formula & space group & case & method & result \\
\hline
Cs2BaP2 & P63/mmc, No. 194 & temperature: 300 & Boltzmann equation in PET-MAD, on a structure that the potential relaxed and DFT didn't & relative weight of the Wigner coherence term in κ_lat at 300 K (BTE with an ML interatomic potential) 7 %; four-phonon scattering fraction for heat-carrying phonons at 300 K (BTE, MLIP) 12 %; phonon mean free path at 50% cumulative lattice thermal conductivity at 300 K (BTE, machine-learning potential) 13.1 nm \\
Ag4AlO2 & R-3m & - & r2SCAN & theoretical band-gap energy 0.0 eV \\
BaTl2 & Imma & - & PBEsol & ω_log 5.3 meV; twice the first moment of the Eliashberg function α²F(ω) 17 meV² \\
cinnabar-type HgO & - & start: r²SCAN & G0W0 from r2SCAN & smallest vertical quasi-particle gap at the G₀W₀ level with an r²SCAN reference 2.66 eV; difference between the direct and fundamental band gaps (G0W0 from r2SCAN) 0.13 eV \\